DFT results

When the etch step (*N)Si(OH)3 + H2O(g) → *NH + Si(OH)4(g) (H2O breaking the last Si-N back bond; once the site has reacted with 2 H2O) on β-Si3N4(0001) surface with 6.0 OH groups and 6.0 NH groups per nm² (computational cell spanning 1.50 nm² in the surface plane) is calculated with r2SCAN+rVV10 (remark: the reference surface relaxed to a lower form; the surface is metastable, as it has a lower form; charges from the smooth valence density), the net atomic charge of the reacting Si in the TS from Bader analysis is 3.19 e, the net atomic charge of the reacting N in the TS from Bader analysis is -2.14 e, the net atomic charge of the reacting O in the TS from Bader analysis is -1.38 e and the net atomic charge of the reacting H in the TS from Bader analysis is 0.54 e. When the etch step (*O)3Si(OH) + H2O(g) → (*O)2Si(OH)2 + *OH (H2O breaking the Si-O back bond) on α-cristobalite SiO2(101) with a surface NH2 density of 4.9 nm⁻² (computational cell spanning 1.63 nm² in the surface plane) is calculated with r2SCAN+rVV10 (remark: the surface is metastable, as it has a lower form; charges from the smooth valence density), the net atomic charge of the reacting Si in the TS from Bader analysis is 3.24 e and the net atomic charge of the reacting H in the TS from Bader analysis is 0.64 e. We ran r2SCAN+rVV10 on the etch step (*C)3Si• + BCl3(g) → (*C)3SiCl + BCl2(g) (the dangling bond taking Cl from BCl3) on SiC (4H polytype, (0001) surface, each top Si singly H-terminated) (computational cell spanning 0.98 nm² in the surface plane) (remark: on the hexagonally stacked one of this polytype's two terraces; charges from the smooth valence density) and found that its net atomic charge of the reacting Si in the TS from Bader analysis is 2.58 e, its net atomic charge of the reacting B in the TS from Bader analysis is 1.60 e and its net atomic charge of the reacting Cl in the TS from Bader analysis is -0.70 e. We ran r2SCAN+rVV10 on the reaction O-H* + SiH2Me2 → O-SiHMe2* + H2 (first ligand exchange) on hydroxylated monoclinic HfO2 (-111) with terminal and bridging OH densities of 2.3 and 2.3 nm⁻² respectively (calculated in a cell of 1.31 square nanometers) (remark: other bonds change too; charges from the smooth valence density) and found that its Bader charge QB (reacting Si, TS) is 2.82 e.